Computed values

P3 Re4 Si1 (R3)
functional: the learned potential PET-MAD, at its own relaxed structure and not DFT's
average atomic volume at the MLIP-relaxed geometry: 14.14 Å³ per atom
MLIP formation energy of the MLIP-relaxed structure: -0.295 eV atom⁻¹
E_hull (ML potential only, no DFT relaxation): 86 meV per atom

GdHfZr2N4 (P4/nmm)
functional: the learned potential PET-OMATPES, at its own relaxed structure and not DFT's
average atomic volume at the MLIP-relaxed geometry: 12.61 Å³ per atom
MLIP formation energy of the MLIP-relaxed structure: -1.871 eV atom⁻¹
E_hull (ML potential only, no DFT relaxation): 83 meV per atom

Ho1 O3 Sc1 (R32)
functional: the learned potential PET-OMat, at its own relaxed structure and not DFT's
average atomic volume at the MLIP-relaxed geometry: 13.22 Å³ per atom
MLIP formation energy of the MLIP-relaxed structure: -3.516 eV atom⁻¹
E_hull (ML potential only, no DFT relaxation): 70 meV per atom

Fe2 Hf1 N2 (P3̄m1)
functional: a learned potential, which relaxed it where DFT didn't
average atomic volume at the MLIP-relaxed geometry: 11.33 Å³ per atom
MLIP formation energy of the MLIP-relaxed structure: -0.665 eV atom⁻¹
E_hull (ML potential only, no DFT relaxation): 187 meV per atom

Mn2 O6 Pb1 (Fdd2)
functional: a learned potential, which relaxed it where DFT didn't
average atomic volume at the MLIP-relaxed geometry: 12.30 Å³ per atom
MLIP formation energy of the MLIP-relaxed structure: -1.387 eV atom⁻¹
E_hull (ML potential only, no DFT relaxation): 179 meV per atom

Pa4 Sb3 (I4̄3d)
functional: the learned potential PET-MAD, at its own relaxed structure and not DFT's
average atomic volume at the MLIP-relaxed geometry: 27.18 Å³ per atom
MLIP formation energy of the MLIP-relaxed structure: -0.670 eV atom⁻¹
E_hull (ML potential only, no DFT relaxation): 51 meV per atom

O6 Os1 Rb2 Ta1 (P6₃mc)
functional: a learned potential, which relaxed it where DFT didn't
average atomic volume at the MLIP-relaxed geometry: 14.29 Å³ per atom
MLIP formation energy of the MLIP-relaxed structure: -2.053 eV atom⁻¹
E_hull (ML potential only, no DFT relaxation): 39 meV per atom

Rh2In3 (I4/mmm)
functional: the learned potential PET-MAD, at its own relaxed structure and not DFT's
average atomic volume at the MLIP-relaxed geometry: 18.34 Å³ per atom
MLIP formation energy of the MLIP-relaxed structure: -0.380 eV atom⁻¹
E_hull (ML potential only, no DFT relaxation): 101 meV per atom

Bi2 Si1 Y3 (Cmcm)
functional: a learned potential, which relaxed it where DFT didn't
average atomic volume at the MLIP-relaxed geometry: 27.40 Å³ per atom
MLIP formation energy of the MLIP-relaxed structure: -0.909 eV atom⁻¹
E_hull (ML potential only, no DFT relaxation): 105 meV per atom

Ba1 Rh1 Si1 (P2₁3)
functional: the learned potential PET-MAD, at its own relaxed structure and not DFT's
average atomic volume at the MLIP-relaxed geometry: 24.03 Å³ per atom
MLIP formation energy of the MLIP-relaxed structure: -0.827 eV atom⁻¹
E_hull (ML potential only, no DFT relaxation): 17 meV per atom

As1 Cd1 O6 V1 (Cm)
functional: a learned potential, which relaxed it where DFT didn't
average atomic volume at the MLIP-relaxed geometry: 13.05 Å³ per atom
MLIP formation energy of the MLIP-relaxed structure: -1.794 eV atom⁻¹
E_hull (ML potential only, no DFT relaxation): 72 meV per atom

Cd3 Pt1 Zn1 (P2₁3)
functional: the learned potential PET-MAD, at its own relaxed structure and not DFT's
average atomic volume at the MLIP-relaxed geometry: 17.88 Å³ per atom
MLIP formation energy of the MLIP-relaxed structure: -0.266 eV atom⁻¹
E_hull (ML potential only, no DFT relaxation): 25 meV per atom

B1 Ga1 Ir1 Mn2 (P4/mmm)
functional: a learned potential, which relaxed it where DFT didn't
average atomic volume at the MLIP-relaxed geometry: 12.94 Å³ per atom
MLIP formation energy of the MLIP-relaxed structure: -0.129 eV atom⁻¹
E_hull (ML potential only, no DFT relaxation): 284 meV per atom

Co4B3P (P21/m)
functional: a learned potential, which relaxed it where DFT didn't
average atomic volume at the MLIP-relaxed geometry: 8.60 Å³ per atom
MLIP formation energy of the MLIP-relaxed structure: -0.352 eV atom⁻¹
E_hull (ML potential only, no DFT relaxation): 66 meV per atom

B1 Co4 La1 (P6/mmm)
functional: a learned potential, which relaxed it where DFT didn't
average atomic volume at the MLIP-relaxed geometry: 12.97 Å³ per atom
MLIP formation energy of the MLIP-relaxed structure: -0.178 eV atom⁻¹
E_hull (ML potential only, no DFT relaxation): 32 meV per atom

K3 Li1 O4 Pb1 (P1̄)
functional: the learned potential PET-MAD, at its own relaxed structure and not DFT's
average atomic volume at the MLIP-relaxed geometry: 18.97 Å³ per atom
MLIP formation energy of the MLIP-relaxed structure: -1.479 eV atom⁻¹
E_hull (ML potential only, no DFT relaxation): 38 meV per atom